{"formula": "non-crystalline InGaZnO4", "case": "O atom (bonded to 3 In; 3.03 Å from the defect) at an O vacancy holding one H (charge +1; as H on metal; the missing O was bonded to 2 Ga and 1 Zn; nearest metals Ga at 1.8 Å, Zn at 2.0 Å, Ga at 2.8 Å, In at 2.9 Å and In at 3.4 Å)", "xc": "r²SCAN", "remark": "not checked against measurements; a learned potential made the glass; includes a lasting rearrangement of the glass; without the cell's charged background, about 0.2 eV higher per unit of positive charge; with the core hole its sign may differ", "O 1s binding energy shift in the initial-state approximation, relative to the O mean in the pristine film [eV]": -0.19, "initial-state O 1s core-level shift (CLS) from the same atom's binding energy in the pristine structure [eV]": -0.09}